Computed values

Crystal	Space group	Case	Method	Remark	Formation enthalpy [eV]
HgC$_4$N$_2$H$_4$Br$_2$	C2/m, #12	neutral carbon vacancy (V$_\text{C}$), relative to the pure elements, supercell of 26 atoms	rVV10	doubtful: the cell's symmetry or starting geometry may have kept it from a lower structure	2.94